First-principles data

Calculations on Bi4P2S3 (P-3m1) with TM (remark: doubtful: it includes the strain energy of another functional's geometry) yield an E_form of -0.20 eV per atom. With r2SCAN+SOC, we obtain for Cs2Zn2SnTe4 (C2/m) an E_form of -0.77 eV per atom. With r2SCAN+rVV10, we obtain for ordered Ta1.5Nb0.5Mo (P4/mmm) an E_form of -0.13 eV per atom. With LDA, we obtain for Sn5SSe2Te2 (R-3m) (remark: doubtful: it includes the strain energy of another functional's geometry) an E_form of -0.38 eV per atom.